Computed values

optB88-vdW//r²SCAN+rVV10 predicts that ZrCl4 adsorbed on a full inhibitor layer of aniline (bound by aniline → C6H6N* + ½ H2; 4.5 per nm²), less one molecule per cell, on bare TiN(100) surface (simulation cell cross-section 1.78 nm²) (remark: not checked against measurements; its electronic state is in doubt) has a molecular adsorption energy (negative if bound) of -1.45 eV.
r²SCAN+rVV10 predicts that MoCl5 adsorbed on a full inhibitor layer of (dimethylamino)dimethyl(3,3,3-trifluoropropyl)silane (bound by SiMe2(C2H4CF3)(NMe2) + H* → SiC5H10F3* + C2H7N; 2.1 per nm²), less one molecule per cell, on amorphous SiO2 with 4.1 OH per nm² (1.45 nm² cell) (remark: not checked against measurements; one patch of a glass that a learned potential made; the slab has a lower form) has a molecular adsorption energy (negative if bound) of -0.89 eV.
rev-vdW-DF2//r²SCAN+rVV10 gives Si2H6 adsorbed on amorphous HfO2 with 6.7 OH per nm² (1.19 nm² cell) (remark: not checked against measurements; one patch of a glass that a learned potential made) a molecular adsorption energy (negative if bound) of -0.50 eV.
rev-vdW-DF2//r²SCAN+rVV10 predicts that bis(ethylcyclopentadienyl)manganese adsorbed on clean (0001) surface of ruthenium (simulation cell cross-section 1.01 nm²) (remark: this method missed its lab check on desorption; crowded by its periodic images; the adsorbed molecule has a nearly broken bond; the gas's spin state is unsure) has a molecular adsorption energy (negative if bound) of -4.27 eV.
optB88-vdW//r²SCAN+rVV10 predicts that bis(tert-butylimido)bis(dimethylamido)molybdenum adsorbed on a full inhibitor layer of aniline (bound by aniline → C6H6N* + ½ H2; 2.7 per nm²), less one molecule per cell, on clean (110) surface of tungsten (simulation cell cross-section 1.48 nm²) (remark: not checked against measurements) has a molecular adsorption energy (negative if bound) of -1.36 eV.
RPBE//r²SCAN+rVV10 gives bis(N,N'-diisopropylacetamidinato)manganese adsorbed on bare Cu(111) (1.48 nm² cell) (remark: not checked against measurements; crowded by its periodic images; the adsorbed molecule has a nearly broken bond) a molecular adsorption energy (negative if bound) of 1.58 eV.